Calculated properties

| crystal | symmetry | case | functional | remark | result |
|---|---|---|---|---|---|
| Cu (copper) | Fm-3m | rhodium atoms randomly occupying copper lattice sites, concentration of 2.9 per 100 host sites | PBEsol | - | shortest distance from Rh to the nearest Rh 2.58 Å; shortest distance from Rh to the nearest Cu 2.53 Å; shortest distance from Cu to the nearest Cu 2.48 Å |
| aqueous conversion of [Cu(C6H5N3)2(H2O)2]⁺ (tetrahedral, singlet, ligand bound by 2 ring N, protonated at ring N ×2) to [Cu(C6H5N3)2]⁺ (linear, singlet, ligand bound by 2 ring N, protonated at ring N ×2) | - | balanced by liquid water; ligand, in any protonation state: benzotriazole | ωB97M-V/SMD//B3LYP-D4 with 12 explicit outer waters and a learned potential's vibrations | not checked against measurements; unsure by about 10 kJ/mol | standard Gibbs energy change at 25 °C 25.0 kJ/mol |
| a-In–Ga–Zn–O with cation ratio In:Ga:Zn = 1:1:4 | - | O atom (neighbours Zn at 1.94 Å (which has 4 O), Zn at 2.02 Å (4 O), Zn at 2.13 Å (3 O), In at 2.15 Å (5 O); 2.59 Å from the defect) at an O vacancy (charge 0; the missing O was bonded to 1 In and 3 Zn; nearest metals Zn at 1.5 Å, Zn at 1.6 Å, Zn at 1.6 Å, In at 2.4 Å and Zn at 3.6 Å) | LAK ΔSCF on r2SCAN geometries | not checked against measurements; a learned potential made the glass | core-level O 1s binding-energy shift (relative to its element's mean in the defect-free film) -0.01 eV |
| TaBr5(ads) → TaBr4(ads) + Br(ads) on TaSi2(10-12) (Si termination, Cl precoverage 7.9 nm⁻²) | - | 1.53 nm² of surface per periodic cell | harmonic transition-state theory on optB88-vdW//rev-vdW-DF2 | the same calculation in rev-vdW-DF2 missed its lab check on clean surfaces' barriers; the surface itself rearranges; the layer rearranges into a lower form than its reference; counts from the reactant's rearranged layer; the top may be too high, as its layer is in a higher form than the reactant's; may include a further rebuilding of the surface; may be too fast, as any rise to the separated fragments isn't counted | log10 of the forward rate constant in s⁻¹ (200 °C) 1.1; log10 of the forward rate constant in s⁻¹ (300 °C) 3.2; log10 of the forward rate constant in s⁻¹ (400 °C) 4.6 |
| CuAu-I ordered InGaAs2 | P-4m2 | Hg-on-Ga substitution, In and Ga in alternate (001) planes (the real alloy is mostly random), charge -1, atom: Ga with 4 As at 2.42 to 2.49 Å, 4.2 Å from the defect | PBEsol ΔSCF on r2SCAN geometries | such values missed their lab check, which had only other elements; one k-point can split like atoms by about 0.3 eV | core-level Ga 2p binding-energy shift (relative to the perfect crystal) -0.26 eV |
| amorphous Si2N2O surface bearing 1.7 NH2 groups, 3.4 OH groups and 3.4 NH groups per square nanometer | - | etch step (*N)(*O)2SiF + HF(g) + H2O(g) → (*N)(*O)SiF2 + *OH + H2O(g) (HF breaking the Si-O back bond, with H2O as the proton's relay), Si site, starting neighbours F 1.59 Å, O 1.62 Å, O 1.62 Å, N 1.70 Å, the 1.62 Å bond breaks, 1.18 nm² surface cell | r2SCAN+rVV10 | not checked against measurements; its edge-sharing tetrahedra may be unusually reactive; one patch of a glass that a learned potential made; one site of one small amorphous model; the surface is metastable, as it has a lower form | reaction energy (from the separated reactants to the separated products) -0.23 eV; reaction energy (from the separated reactants to the adsorbed products, before desorption) -0.86 eV |
| tetragonal germania | - | Pd-on-Ge substitution, net spin moment: 0 μB for charge 0, 1 μB for charge -1 | r²SCAN | this method missed its lab check | transition level above valence band (0/-1) 2.22 eV; transition level below conduction band (0/-1) 0.28 eV |
| Si(001)-(2×1) slab with the remaining surface sites passivated by hydrogen | - | band of the umbrella of GeH3 bonded to Ge (one mode per cell) at the reacting site after the step Ge2H6(g) → Ge2H5* + H* (at the two atoms of one dimer (bare Si and bare Ge)), cell covering 2.4 square nanometres | PBEsol | not checked against measurements; the product may have lower forms; rough, from few k-points | infrared intensity (per cell, summed over both in-plane directions) 280 km/mol |
| a-In–Ga–Zn–O with cation ratio In:Ga:Zn = 2:3:1 | - | nearest metal to an H on metal at an O vacancy holding one H (charge -1; with two electrons trapped on metals) | HSE06 ΔSCF on r2SCAN geometries | not checked against measurements; a learned potential made the glass; most sites are probably less stable than at charge +1 | scatter (1σ) of the core-level In 3d binding-energy shift (over 5 sites where that is In) 0.31 eV |
| the gas-phase reaction WCl5 + Si(NH2)(OSiH3)3 → W(NHSi(OSiH3)3)Cl4 + HCl | - | second reactant: a molecular model of an amino group on oxide; surface modeled: silicon oxynitride | ωB97M-V//ωB97X-D3(BJ) | - | Eckart tunneling factor at the highest transition state (100 °C) 0.88; Eckart tunneling factor at the highest transition state (200 °C) 0.89; Eckart tunneling factor at the highest transition state (300 °C) 0.90; Eckart tunneling factor at the highest transition state (400 °C) 0.91 |
| gas-phase reaction SiCl(CH3)2(NH2) + NH3 → SiCl(CH3)(NH2)2 + CH4 | - | - | ωB97X-D3(BJ) | - | activation entropy at 298 K and 1 bar (from separated reactants, singlet path) -157.1 J/(mol K); zero-point contribution to the activation enthalpy (from separated reactants, singlet path) -0.5 kJ/mol |
| octafluorocyclobutane adsorbed on hydroxylated β-Ga2O3(010), with 5.8 terminal OH and 5.8 bridging OH per nm² | - | molecularly adsorbed at 0.73 per nm² | r2SCAN+rVV10 | not checked against measurements | adsorption energy (negative if bound) -0.59 eV |
| freestanding ZrO2 membrane with (001) faces and 6 cation layers, derived from the monoclinic P21/c polymorph | - | 2×1 cell with bare faces: 1 Hf substituted for Zr, 54 Å² cell, dopant layer = outermost cation layer | one-shot HSE06 on r2SCAN+rVV10 orbitals and geometries | not checked against measurements | solution energy (taking up monoclinic HfO2 and giving off monoclinic ZrO2) 0.063 eV per Hf |
| bilayer of PtSSe (S-Pt-Se from the bottom) on PtSSe (Se-Pt-S from the bottom) in AcB CbA stacking | - | sites labeled bottom to top, uppercase for anions and lowercase for cations | r2SCAN+rVV10 | not checked against measurements | valence band maximum relative to the vacuum above (at 0.25 of the way from Γ to K) -5.384 eV; share of the valence band maximum on layer 1 from the bottom 50 %; share of the valence band maximum on layer 2 from the bottom 50 %; conduction band minimum relative to the vacuum above (at 0.73 of the way from Γ to K) -4.336 eV; share of the conduction band minimum on layer 1 from the bottom 50 %; share of the conduction band minimum on layer 2 from the bottom 50 % |
| wurtzite GaN | P63mc | Li on Ga's site next to Si on Ga's site, in its lowest form at each charge | DD-r2SCAN | not checked against measurements | transition level above valence band (0/-1) 1.09 eV; pressure coefficient of the transition level's height above the valence band (0/-1) -9 meV/GPa; pressure coefficient of the transition level's depth below the conduction band (0/-1) 47 meV/GPa |
| *SiFI2 → *SiI2 + *F on the Si/Ti-terminated Ti5Si3(0001) facet | - | - | rev-vdW-DF2 | the saddle has no imaginary mode on a rigid slab; the program warned about an electronic state; the barrier may be too low, as DFT didn't follow the whole path | F-Si distance in the transition state (breaking bond) 2.87 Å; net Bader charge on the adsorbate in the transition state -1.35 e; zero-point correction to the forward barrier -0.02 eV |